Simulation summary

Task: estimate the DFT (r2SCAN) result for nickel monosilicide (Pnma, orthorhombic) (MnP-type structure, axes b < a < c, in hydrostatic tension) (remark: past the first instability in r2SCAN).
Answer: shortest interatomic distance d(Ni–Ni) at the highest stress for pairs that were neighbours before straining 2.76 Å, longest Ni–Ni bond length at peak stress (bonds as defined in the unstrained crystal) 3.30 Å, d_min(Ni–Si) at peak stress (neighbor pairs of the unstrained lattice) 2.46 Å, largest separation of initially neighbouring nickel and silicon atoms at the highest stress reached 2.67 Å, shortest interatomic distance d(Si–Si) at the highest stress for pairs that were neighbours before straining 2.95 Å and longest Si–Si bond length at peak stress (bonds as defined in the unstrained crystal) 2.95 Å